When tungsten hemiboride (No. 140) is calculated with r²SCAN, the plasma energy is 6.07 eV, the rms electron group velocity at E_F is 5.74 ×10⁵ m/s, the product of resistivity and mean free path is 8.52 ×10⁻¹⁶ Ω m², the min. plasma freq. is 5.85 eV, the largest principal plasma frequency is 6.48 eV and the figure of merit ρλ along the optimal transport axis is 7.59 ×10⁻¹⁶ Ω m². When BaAgIn3 (I4mm) is calculated with r²SCAN, the plasma energy is 5.18 eV, the rms electron group velocity at E_F is 8.66 ×10⁵ m/s, the product of resistivity and mean free path is 16.1 ×10⁻¹⁶ Ω m², the min. plasma freq. is 4.45 eV, the largest principal plasma frequency is 5.52 eV and the figure of merit ρλ along the optimal transport axis is 14.1 ×10⁻¹⁶ Ω m². When CoCu4Ni7 (No. 164) is calculated with r²SCAN, the plasma energy is 6.34 eV, the rms electron group velocity at E_F is 4.13 ×10⁵ m/s, the product of resistivity and mean free path is 6.65 ×10⁻¹⁶ Ω m², the min. plasma freq. is 5.24 eV, the largest principal plasma frequency is 6.82 eV and the figure of merit ρλ along the optimal transport axis is 5.42 ×10⁻¹⁶ Ω m². When Au2RuY3 (No. 123) is calculated with r²SCAN, the plasma energy is 4.91 eV, the rms electron group velocity at E_F is 6.15 ×10⁵ m/s, the product of resistivity and mean free path is 13.1 ×10⁻¹⁶ Ω m², the min. plasma freq. is 4.83 eV, the largest principal plasma frequency is 5.07 eV and the figure of merit ρλ along the optimal transport axis is 12.5 ×10⁻¹⁶ Ω m². We ran r²SCAN on Mo4Nb3W4 (No. 12) and found that its plasma energy is 6.87 eV, its rms electron group velocity at E_F is 8.27 ×10⁵ m/s, its product of resistivity and mean free path is 9.07 ×10⁻¹⁶ Ω m², its min. plasma freq. is 6.62 eV, its largest principal plasma frequency is 7.26 eV and its figure of merit ρλ along the optimal transport axis is 8.00 ×10⁻¹⁶ Ω m². When Cu4Pd5Pt2 (No. 12) is calculated with r²SCAN, the plasma energy is 3.42 eV, the rms electron group velocity at E_F is 2.56 ×10⁵ m/s, the product of resistivity and mean free path is 13.1 ×10⁻¹⁶ Ω m², the min. plasma freq. is 2.82 eV, the largest principal plasma frequency is 3.84 eV and the figure of merit ρλ along the optimal transport axis is 11.0 ×10⁻¹⁶ Ω m². We ran r²SCAN on HfMoN (No. 129) and found that its plasma energy is 4.92 eV, its rms electron group velocity at E_F is 5.94 ×10⁵ m/s, its product of resistivity and mean free path is 13.0 ×10⁻¹⁶ Ω m², its min. plasma freq. is 4.37 eV, its largest principal plasma frequency is 5.17 eV and its figure of merit ρλ along the optimal transport axis is 12.0 ×10⁻¹⁶ Ω m². We ran r²SCAN on Co3Ir (No. 25) and found that its plasma energy is 5.45 eV, its rms electron group velocity at E_F is 3.90 ×10⁵ m/s, its product of resistivity and mean free path is 7.48 ×10⁻¹⁶ Ω m², its min. plasma freq. is 4.92 eV, its largest principal plasma frequency is 5.96 eV and its figure of merit ρλ along the optimal transport axis is 6.38 ×10⁻¹⁶ Ω m².